Relaxed structures from a DFT study of CH3C adsorbed on Ni/Si-terminated NiSi(010) (axes b < a < c)

They can include metastable forms and reference structures, such as a clean host or a free molecule. Learned potentials proposed many of the starting structures, and made any amorphous part.

A slab (C2H3Ni40Si40), relaxed in rev-vdW-DF2 with the first 32 atoms held:
85
Lattice="11.2008 0 0 -5.6004 10.3126 0 0 0 22.5" pbc="T T F"
Ni 1.742 0.04 6
Ni 7.342 0.04 6
Si -0.473 0.931 6
Si 5.128 0.931 6
Ni 1.058 2.618 6
Ni 6.659 2.618 6
Si 3.273 3.509 6
Si 8.873 3.509 6
Ni 1.742 5.196 6
Ni 7.343 5.196 6
Si -0.473 6.087 6
Si 5.128 6.087 6
Ni 1.058 7.774 6
Ni 6.659 7.774 6
Si -2.328 8.666 6
Si 3.273 8.666 6
Si 2.328 1.647 7.682
Si 7.928 1.647 7.682
Ni -1.058 2.538 7.682
Ni 4.542 2.538 7.682
Si 0.473 4.225 7.682
Si 6.073 4.225 7.682
Ni -1.742 5.117 7.682
Ni 3.858 5.117 7.682
Si -3.273 6.803 7.682
Si 2.328 6.803 7.682
Ni -1.058 7.695 7.682
Ni 4.542 7.695 7.682
Si 0.473 9.382 7.682
Si 6.073 9.382 7.682
Ni -1.742 10.273 7.682
Ni 3.858 10.273 7.682
Ni 7.349 0.06 9.342
Ni 1.056 2.619 9.343
Si -0.436 6.057 9.325
Ni 1.07 7.788 9.342
Si -2.361 8.696 9.313
Ni 1.735 0.056 9.371
Si -0.477 0.935 9.352
Si 5.123 0.942 9.363
Ni 6.648 2.632 9.353
Si 3.267 3.517 9.356
Si 8.858 3.517 9.352
Ni 1.749 5.202 9.382
Ni 7.34 5.208 9.369
Si 5.122 6.102 9.371
Ni 6.659 7.789 9.391
Si 3.269 8.68 9.352
Ni -1.043 7.697 10.837
Si 7.921 1.64 11.041
Ni -1.083 2.525 11.02
Ni 4.503 2.55 11.041
Si 0.449 4.188 11.024
Si 6.045 4.214 11.034
Ni -1.704 5.116 11.038
Si -3.188 6.812 11.03
Ni 4.51 7.713 11.049
Si 0.466 9.405 11.006
Ni 3.864 10.283 11.05
Si 2.325 1.635 11.057
Ni 3.848 5.139 11.06
Si 2.305 6.824 11.062
Si 6.048 9.396 11.05
Ni -1.718 10.264 11.054
Ni 7.357 5.221 12.534
Ni 6.718 7.819 12.514
Ni 1.787 0.024 12.585
Ni 7.297 0.104 12.593
Ni 1.046 2.649 12.597
Ni 6.648 2.654 12.581
Ni 1.641 5.248 12.559
Si 5.258 6.103 12.625
Ni 0.941 7.836 12.578
Si 3.092 8.651 12.646
Si -0.359 0.889 12.685
Si 5.167 0.932 12.686
Si 3.149 3.528 12.668
Si 8.787 3.466 12.663
Si -2.279 8.559 12.714
Si -0.523 6.078 12.774
C -0.908 7.66 13.668
C -0.587 7.972 15.119
H -0.368 9.043 15.266
H 0.28 7.399 15.484
H -1.45 7.72 15.762

A slab (C2H3Ni40Si40), relaxed in rev-vdW-DF2 with the first 32 atoms held:
85
Lattice="11.2008 0 0 -5.6004 10.3126 0 0 0 22.5" pbc="T T F"
Ni 1.742 0.04 6
Ni 7.342 0.04 6
Si -0.473 0.931 6
Si 5.128 0.931 6
Ni 1.058 2.618 6
Ni 6.659 2.618 6
Si 3.273 3.509 6
Si 8.873 3.509 6
Ni 1.742 5.196 6
Ni 7.343 5.196 6
Si -0.473 6.087 6
Si 5.128 6.087 6
Ni 1.058 7.774 6
Ni 6.659 7.774 6
Si -2.328 8.666 6
Si 3.273 8.666 6
Si 2.328 1.647 7.682
Si 7.928 1.647 7.682
Ni -1.058 2.538 7.682
Ni 4.542 2.538 7.682
Si 0.473 4.225 7.682
Si 6.073 4.225 7.682
Ni -1.742 5.117 7.682
Ni 3.858 5.117 7.682
Si -3.273 6.803 7.682
Si 2.328 6.803 7.682
Ni -1.058 7.695 7.682
Ni 4.542 7.695 7.682
Si 0.473 9.382 7.682
Si 6.073 9.382 7.682
Ni -1.742 10.273 7.682
Ni 3.858 10.273 7.682
Ni 7.343 0.043 9.344
Si -0.44 0.921 9.337
Si 5.138 0.932 9.346
Ni 6.63 2.643 9.324
Si 8.843 3.538 9.323
Si 3.258 8.66 9.345
Ni 1.751 0.034 9.383
Ni 1.065 2.627 9.355
Si 3.28 3.53 9.35
Ni 1.745 5.207 9.359
Ni 7.339 5.217 9.379
Si -0.468 6.082 9.37
Si 5.13 6.108 9.359
Ni 1.057 7.783 9.363
Ni 6.664 7.79 9.376
Si -2.32 8.664 9.363
Ni -1.082 2.533 10.916
Si 2.374 1.644 11.002
Si 7.899 1.675 10.969
Ni 4.526 2.532 11.031
Si 0.476 4.187 11.044
Si 6.056 4.214 11.045
Ni 3.875 5.13 11.046
Ni -1.054 7.698 11.04
Ni 4.523 7.712 11.044
Ni -1.697 10.267 11.038
Ni 3.857 10.295 10.976
Ni -1.707 5.094 11.07
Si -3.237 6.795 11.059
Si 2.325 6.786 11.05
Si 0.518 9.386 11.072
Si 6.007 9.428 11.056
Ni 1.72 0.108 12.564
Ni 7.483 0.135 12.624
Ni 1.062 2.518 12.585
Ni 6.654 2.653 12.564
Ni 1.727 5.204 12.585
Ni 7.366 5.196 12.574
Si 5.26 6.08 12.645
Ni 1.057 7.799 12.596
Ni 6.679 7.852 12.558
Si 5.274 0.885 12.663
Si 8.81 3.406 12.737
Si 3.162 3.478 12.653
Si -0.39 6.06 12.688
Si 3.184 8.6 12.675
Si -2.387 8.685 12.673
Si 9.977 1.221 12.88
C 0.435 0.988 13.67
C 0.698 0.944 15.154
H 1.774 0.97 15.386
H 0.278 0.026 15.6
H 0.223 1.8 15.666
